DFT (PBEsol) predicts that NaPdH3 in Pm-3m has an ω_log of 87.7 meV and a λep⟨(ħω)²⟩ of 4472 meV².
DFT (PBEsol) gives the sodium tin antimonide NaSn₂Sb₂ in R-3m an ω_log of 5.9 meV, a clean-limit London penetration depth of 84 nm, a ξ0 (clean limit) of 84 nm, a superconducting gap variation over the Fermi surface of 26 % and a λep⟨(ħω)²⟩ of 81 meV².
DFT (PBEsol) gives ε-zirconium(II) hydride an ω_log of 20.1 meV and a λep⟨(ħω)²⟩ of 680 meV².
DFT (PBEsol) gives the calcium palladium hydride CaPdH in P4/mmm an ω_log of 26.9 meV and a λep⟨(ħω)²⟩ of 1675 meV².
DFT (PBEsol) predicts that SrZn2 in P6/mmm has an ω_log of 8.8 meV, a clean-limit London penetration depth of 41 nm, a ξ0 (clean limit) of 662 nm, a superconducting gap variation over the Fermi surface of 49 % and a λep⟨(ħω)²⟩ of 69 meV².
DFT (PBEsol) predicts that the Ru-Pd-Be compound Ru₂Pd₂Be₃ in I4/mmm has an ω_log of 25.4 meV, a clean-limit London penetration depth of 56 nm, a ξ0 (clean limit) of 202 nm, a superconducting gap variation over the Fermi surface of 82 % and a λep⟨(ħω)²⟩ of 438 meV².
DFT (PBEsol) gives CNNb₂ in R-3m an ω_log of 26.1 meV, a clean-limit London penetration depth of 38 nm, a ξ0 (clean limit) of 74 nm, a superconducting gap variation over the Fermi surface of 28 % and a λep⟨(ħω)²⟩ of 954 meV².
DFT (PBEsol) gives ScS (scandium monosulphide) in P6₃/mmc an ω_log of 21.0 meV, a clean-limit London penetration depth of 53 nm, a ξ0 (clean limit) of 3064 nm and a λep⟨(ħω)²⟩ of 221 meV².